DFT results

polar orthorhombic (Pca21) Hf0.5Zr0.5O2 with Ge on 6.25% of the cation sites, film orientation (001), -1% biaxial strain, Hf15Zr15Ge2O64 simulation cell, one quasi-random structure by r²SCAN+rVV10 => mean q_B(Ge) 2.52 e, mean q_B(Hf) 2.73 e, mean q_B(Zr) 2.69 e, mean q_B(O) -1.35 e
Ge-substituted ZrO2 with the tetragonal P42/nmc structure and an Ge cation fraction of 6.25%, film constrained in plane to the (111) net of the polar phase, biaxially strained by 0%, own lowest-energy orientation, alloy modeled by one Zr30Ge2O64 SQS by r²SCAN+rVV10 => mean q_B(Ge) 2.48 e, mean q_B(Zr) 2.70 e, mean q_B(O) -1.34 e